Simulation summary

crystal & space group & system & method & remark & result & experimental value \\
\hline
NbCrGaC & P6$_3$mc & (11$\bar{2}$0) facet, 7.5 Å thick film & DFT (r2SCAN) & doubtful & work function 3.81 eV & - \\
MoOCl3 & P21/c & Ta substituting for Mo, 1 in 8 & DFT (LDA) & - & total spin magnetic moment of the cell 7 μ_B; largest local magnetic moment (spin contribution) 0.780 μ_B & - \\
Mg$_4$Co & I4/m & - & vdW-DF-C09 & - & density of states within about 0.4 eV of the Fermi energy 0.565 states/eV per atom & - \\
Zr3SSe4Te & P3m1 & P substituting for S, 1 in 4 & rVV10 & doubtful: the average over energy may be far from the value at the Fermi level itself, and can even change the other way & density of states within about 0.4 eV of the Fermi energy 0.175 states/eV per atom & - \\
cubic BaZrO3 & Pm-3m & - & hybrid DFT (HSE06) & - & theoretical maximum gap around the Fermi energy 4.689 eV; theoretical HOMO-LUMO gap 4.689 eV & band gap 5.3 eV (cubic perovskite) \\
Sc$_3$Ru$_3$Ge$_2$Si & P$\bar{6}$2m & - & SevenNet-0 (machine-learned potential) & - & elastic stiffness constant C$_{44}$ 50.04 GPa; Hill-averaged Poisson ratio 0.384; longitudinal sound speed in the polycrystalline material 5.386 km/s; aggregate shear-wave velocity V$_S$ 2.341 km/s; Debye temperature (elastic) 312.1 K & - \\
Cs$_2$Y$_2$S$_3$Te & P3m1 & (11$\bar{2}$0) facet, 8.3 Å thick film & hybrid DFT (HSE06) & - & theoretical band gap 2.85 eV & - \\
VCr$_7$ & I4/mmm & - & r²SCAN+rVV10 & - & density of states within about 0.2 eV of the Fermi energy 0.533 states/eV per atom & - \\
Au$_2$ZnAl$_2$ & Pmmn & (010) facet, 4.3 Å thick film & r²SCAN+D3(BJ) & - & work function 4.48 eV & - \\
TiMoPd$_6$ & Pmm2 & neutral V$_\text{Pd}$ center (site 4 of 4), supercell of 32 atoms & HSEsol & - & density of states within about 0.4 eV of the Fermi energy 0.514 states/eV per atom & - \\
In$_2$GeTe & I$\bar{4}$2d & (110) facet, 6.8 Å thick film & hybrid DFT (HSE06) & - & surface energy σ 0.44 J/m² & - \\
Ba$_2$P & Fd$\bar{3}$m & - & HISS & - & theoretical band gap 0.00 eV & - \\
Zr$_2$ZnGa$_3$ & R$\bar{3}$m & - & MGGAC & - & density of states within about 0.4 eV of the Fermi energy 0.437 states/eV per atom & - \\
MoFeIr$_6$ & P4/mmm & Nb$_\text{Mo}$ center, 1 out of 4 & MS1 & not the ground state; doubtful: it includes the strain energy of another functional's geometry & substitution energy -1.12 eV & - \\
Ta$_8$V & I4/mmm & - & r²SCAN+SOC & - & theoretical band gap 0.00 eV & - \\
BaPtZn$_3$ & Cmc2$_1$ & (010) facet, 6.0 Å thick film & vdW-DF-C09 & - & theoretical band gap 0.00 eV & - \\
La$_6$As$_3$TeSe$_2$ & P$\bar{1}$ & S$_\text{Se}$ center, 1 out of 6 & DFT (LDA) & doubtful: it includes the strain energy of another functional's geometry & substitution energy -0.35 eV & - \\
NiIn$_6$Bi$_2$ & P$\bar{6}$2m & (10$\bar{1}$0) facet, 13.8 Å thick film & DFT-PBEsol & - & work function 4.19 eV & - \\
2H-tantalum(IV) sulfide & - & - & DFT (LDA) & - & density of states within about 0.4 eV of the Fermi energy 0.628 states/eV per atom & - \\
ZrSn$_2$O$_6$ & P$\bar{3}$1m & neutral V$_\text{O}$ center, 27-atom supercell, elemental reference states & DFT (LDA) & doubtful: it includes the strain energy of another functional's geometry & E$_{form}$ 4.29 eV & - \\
Cu$_6$Ru$_6$NbIr$_3$ & P3m1 & - & PET-OMat-S (machine-learned potential) & - & aggregate shear-wave velocity V$_S$ 2.723 km/s; Debye temperature (elastic) 379.0 K & - \\
MgCdZn4O6 & P3 & Al substituting for Zn (site 1 of 2), 1 in 12 & hybrid DFT (HSE06) & - & theoretical maximum gap around the Fermi energy 2.398 eV; theoretical HOMO-LUMO gap 0.000 eV & - \\
CoPt$_4$Cu$_5$ & P$\bar{1}$ & - & DFT-PBEsol & - & theoretical band gap 0.00 eV & - \\
In$_7$AlAs$_3$Sb$_5$ & P3m1 & B$_\text{Al}$ center, 1 out of 4 & DFT-PBEsol & - & theoretical HOMO-LUMO gap 0.000 eV & - \\
lithium niobite (LiNbO$_2$) & P6$_3$/mmc & Mn$_\text{Nb}$ center, 1 out of 8 & r²SCAN+rVV10 & - & total spin magnetic moment of the cell 2 μ_B; largest local magnetic moment (spin contribution) 3.611 μ_B & - \\
Y$_6$SbP$_2$S$_3$ & P$\bar{1}$ & Cl$_\text{S}$ center (site 2 of 2), 1 out of 9 & rev-vdW-DF2 & doubtful: it includes the strain energy of another functional's geometry & substitution energy 1.23 eV & - \\
Sr$_3$Ag$_2$Fe$_2$O$_5$S$_2$ & I4/mmm & - & WC & not the ground state & density of states within about 0.4 eV of the Fermi energy 0.271 states/eV per atom; spin polarisation near the Fermi level -24.06 %; largest local magnetic moment (spin contribution) 3.442 μ_B & - \\
MnNi$_2$Zn & Fm$\bar{3}$m & Co$_\text{Ni}$ center, 1 out of 16 & DFT-PBEsol & - & substitution energy 0.14 eV & - \\
CrPO$_5$ & P4/n & freestanding sheet, 1-layer-thick film & rVV10 & - & ionization energy 7.21 eV & - \\
orthorhombic perovskite strontium stannate & Pnma & Ca$_\text{Sr}$ center, 1 out of 8 & DFT (r2SCAN) & - & substitution energy 0.13 eV & - \\
GeSbTe$_3$ & - & freestanding sheet & hybrid DFT (HSE06) & - & work function 5.05 eV & - \\
Ti3Ir2NiGaSi2 & Amm2 & - & DFT (r2SCAN) & - & crystallographic density D$_x$ 9.361 g/cm3; mean nearest-neighbor separation 2.515 Å; a 2.934 Å; cell length b 12.29 Å; c-axis length 7.012 Å; mean bond length at the Ga site for 12-fold coordination 2.745 Å & - \\